Within r2SCAN+U, Ni2MgO3 in P-3m1, no. 164 (remark: without LO-TO splitting) is found to have a highest-frequency Γ mode without LO–TO splitting of 592 cm⁻¹. Within r2SCAN meta-GGA, MoDyB4 in Pbam, no. 55 (remark: without LO-TO splitting) is found to have a highest-frequency Γ mode without LO–TO splitting of 875 cm⁻¹.